DFT results

Calculations on the (11-20) surface of LiCaAsO4 (space group P31c) with DFT-r2SCAN yield an E$_{surf}$ of 1.0 J m-2.
Calculations on the (0001) face of Ge$_2$Te$_3$ (space group R$\bar{3}$m) with DFT-PBEsol yield an E$_{surf}$ of 0.1 J m-2.
With r2SCAN+rVV10, we obtain for the (1$\bar{1}$0) face of KGeNbO$_5$ (space group P$\bar{1}$) an E$_{surf}$ of 1.0 J m-2.
With DFT-r2SCAN, we obtain for the (121) face of BeAl$_2$SiAs$_4$ (space group I$\bar{4}$) an E$_{surf}$ of 1.0 J m-2.
Calculations on the (01$\bar{1}$3) face of Li$_2$In$_3$Ge$_3$ (space group P$\bar{3}$m1) with DFT-PBEsol yield an E$_{surf}$ of 0.6 J m-2.
With DFT-r2SCAN, we obtain for the (031) face of Ti$_2$NbPt$_3$Al$_2$Ge (space group Imm2) an E$_{surf}$ of 1.7 J m-2.
With DFT-r2SCAN, we obtain for the (102) face of LaAgSe$_2$ (space group P2$_1$/c) an E$_{surf}$ of 0.5 J m-2.
With DFT-r2SCAN, we obtain for the (110) surface of LiLaMg2 (space group P4/nmm) an E$_{surf}$ of 0.8 J m-2.
Calculations on the (001) face of Mg$_5$V$_6$O$_{10}$F$_2$ (space group P4/mmm) with r2SCAN+U (remark: may be polar) yield an E$_{surf}$ of 0.8 J m-2.
With DFT-r2SCAN, we obtain for the (112) face of YAc$_3$Be$_4$O$_{10}$ (space group P1) an E$_{surf}$ of 1.2 J m-2.
Calculations on the (111) face of Cu$_{13}$Al$_2$SnS$_{16}$ (space group I$\bar{4}$2m) with DFT-r2SCAN yield an E$_{surf}$ of 0.6 J m-2.
Calculations on the (11$\bar{2}$0) face of Mo$_2$AlSi$_3$ (space group P3$_1$12) with DFT-r2SCAN yield an E$_{surf}$ of 2.3 J m-2.
With DFT-r2SCAN, we obtain for the (101) face of V$_2$C (space group Pnma) an E$_{surf}$ of 3.2 J m-2.
Calculations on the (001) face of Ag$_3$Zn$_3$In (space group I4mm) (another cut) with DFT-r2SCAN yield an E$_{surf}$ of 0.8 J m-2.
Calculations on the (001) face of Fe$_2$IrAu$_5$ (space group P4/mmm) with DFT-r2SCAN yield an E$_{surf}$ of 1.0 J m-2.
Calculations on the (001) face of Ba$_3$TeO$_6$ (space group I4/m) with DFT-r2SCAN yield an E$_{surf}$ of 0.9 J m-2.
With DFT-r2SCAN, we obtain for the (10$\bar{1}$7) face of Ba$_3$Sc$_4$O$_9$ (space group R$\bar{3}$) an E$_{surf}$ of 1.1 J m-2.
Calculations on the (21$\bar{3}$0) face of TaW$_3$C$_4$ (space group P$\bar{6}$m2) with DFT-r2SCAN yield an E$_{surf}$ of 3.6 J m-2.
With r2SCAN+rVV10, we obtain for the (102) face of CSe$_2$ (space group I$\bar{4}$2d) an E$_{surf}$ of 0.4 J m-2.
Calculations on the (110) face of InAl$_4$N$_5$ (space group Cmc2$_1$) with r2SCAN+rVV10 yield an E$_{surf}$ of 2.4 J m-2.
With DFT-r2SCAN, we obtain for the (104) face of CaNiC (space group P4$_2$/mmc) an E$_{surf}$ of 1.4 J m-2.
Calculations on the (100) face of Al$_5$AsP$_4$ (space group Cmc2$_1$) with r2SCAN+rVV10 yield an E$_{surf}$ of 1.0 J m-2.
Calculations on the (100) surface of BiInSe2 (space group P4/mmm) with r2SCAN+rVV10 yield an E$_{surf}$ of 0.3 J m-2.
With r2SCAN+rVV10, we obtain for the (100) face of Sr$_7$YO$_8$ (space group Fm$\bar{3}$m) an E$_{surf}$ of 0.6 J m-2.